At the HSE level, La2AsS (P4/mmm) shows a lowest zone-center optical phonon frequency (negative if imaginary) of 85.33 cm-1.

According to PET-OMat-S (machine-learned potential), tetragonal V2WIn (No. 123) has a lowest zone-center optical phonon frequency (negative if imaginary) of 119.7 cm-1.

According to PET-OMat-S (machine-learned potential), orthorhombic KLiCu2Br4 (No. 23) has a lowest zone-center optical phonon frequency (negative if imaginary) of 35.13 cm-1.

According to PET-OMAD-S (machine-learned potential), rhombohedral In4Ga3N3As4 (No. 160) has a lowest zone-center optical phonon frequency (negative if imaginary) of 14.79 cm-1.

At the r²SCAN level, tetragonal LaOsSi3 (No. 107) (-3% biaxial strain in the (001) plane) shows a lowest zone-center optical phonon frequency (negative if imaginary) of 128.1 cm-1.

According to MACE-MPA-0 (machine-learned potential), orthorhombic MnCoRuSn (No. 47) has a lowest zone-center optical phonon frequency (negative if imaginary) of 115.3 cm-1.

At the MACE-MPA-0 (machine-learned potential) level, rhombohedral Y6NbO12 (No. 148) shows a lowest zone-center optical phonon frequency (negative if imaginary) of 102.6 cm-1.

At the HSE06+D3(BJ) level, monoclinic NbHgI4 (No. 12) shows a lowest zone-center optical phonon frequency (negative if imaginary) of 29.92 cm-1.